{"formula": "rock-salt TiN", "sg": "Fm-3m", "case": "+2% uniaxial strain along [001], other dimensions held", "xc": "GFN1-xTB (tight binding)", "energy relative to the unstrained cell [meV/atom]": 5.024, "uniaxial stress, positive in tension [GPa]": 6.788}
{"formula": "CaZn3S4", "sg": "P3m1", "xc": "DFT (PBEsol)", "formation energy [eV per atom]": -1.01}
{"formula": "Ga2AlP2As", "sg": "I-4m2", "xc": "DFT (r2SCAN)", "hole mass (harmonic mean over directions) [m_e]": 0.241}
{"formula": "Lu3NiGa5", "sg": "P-62m", "case": "-1% uniaxial deformation along [0001]", "xc": "MACE-MPA-0 (machine-learned potential)", "volume [Å³ per atom]": 18.4}
{"formula": "PbSiS3", "sg": "R3c", "case": "-1% uniaxial deformation along [0001]", "xc": "hybrid DFT (HSE06)", "computed band gap [eV]": 2.07}
{"formula": "InAlO3", "sg": "R3", "xc": "SevenNet-0 (machine-learned potential)", "bulk modulus [GPa]": 145}
{"formula": "SnGe2SiO8", "sg": "C2", "case": "+1.5% biaxial strain in the (100) plane", "xc": "DFT (PBEsol)", "lattice constant a [Å]": 6.996, "lattice constant b [Å]": 7.118, "lattice constant c [Å]": 7.531, "density [g/cm³]": 3.720, "mean distance to the nearest neighbour [Å]": 1.719, "shortest distance from Ge to its first shell of neighbours [Å]": 1.744}
{"formula": "CrN", "sg": "I4/mmm", "case": "at 2.5 GPa", "xc": "DFT (PBE)", "magnetic moment [μB per atom]": 0.00}
{"formula": "Cd3S2Se", "sg": "I4/mmm", "xc": "DFT (PBE)", "remark": "doubtful", "density of states within about 0.2 eV of the Fermi level [states/eV per atom]": 0.073}
{"formula": "TaNbSb2", "sg": "Imm2", "xc": "PET-OMAD-S (machine-learned potential)", "formation energy [eV per atom]": -0.13}
{"formula": "Bi4O4Cl3Br", "sg": "Amm2", "xc": "PBE+D3(BJ)", "volume [Å³ per atom]": 19.2}
{"formula": "ordered Hg0.5Zn0.5S", "sg": "P3m1", "xc": "SevenNet-l3i5 (machine-learned potential)", "formation energy [eV per atom]": -0.44}